Task: estimate the DFT-r2SCAN result for Ta2Mn3Ir (R-3m).
Answer: net magnetization after relaxing the spin orientations 0.00 T and energy of the FM state above the lowest magnetic order (collinear or noncollinear) 76 meV per magnetic atom

Task: estimate the DFT-r2SCAN result for MnNi2 (I41/amd).
Answer: net magnetization after relaxing the spin orientations 0.90 T and energy of the FM state above the lowest magnetic order (collinear or noncollinear) 5 meV per magnetic atom